DFT results

Compound & Space group & System & Theory & Remark & Highest optical phonon frequency at Γ [cm-1] \\
\hline
LuRh2PtB & P4/mmm, #123 & - & r²SCAN & without LO-TO splitting & 597 \\
TaWTiRu & F-43m, #216 & - & PET-OMAD-S (machine-learned potential) & without LO-TO splitting & 286 \\
PtNO2F6 & Cmmm, #65 & at p = 1.5 GPa & r2SCAN+D3(BJ) & without LO-TO splitting & 2450 \\
MnAl & P4/mmm, #123 & - & r²SCAN & doubtful; without LO-TO splitting & 311 \\
LiFeF6 & P312, #149 & lattice parameters set to LiRuF6 values & HSE06 & without LO-TO splitting & 682 \\
Sr2OIBr & Ima2 & -0.75% biaxial strain in the (100) plane & GGA-PBEsol & without LO-TO splitting & 460 \\
Ba4SbBiO & I4mm, #107 & - & HSE06 & without LO-TO splitting & 238 \\
ScPd6Sb & P4/mmm, #123 & - & GGA-PBEsol & without LO-TO splitting & 214 \\
Si3Ge11 & R3m, #160 & - & GGA-PBEsol & without LO-TO splitting & 396 \\
Li2CdSnSe2Te2 & C2, #5 & lattice parameters set to Li2CdGeSe2Te2 values & r²SCAN & without LO-TO splitting & 397 \\
Mn2AlGe & I4mm, #107 & uniaxial strain ε = +2% along [110] & GGA-PBEsol & without LO-TO splitting & 430 \\
Zr2S2SeTe & P3m1, #156 & +1.5% (0001) biaxial strain & rVV10 & without LO-TO splitting & 292 \\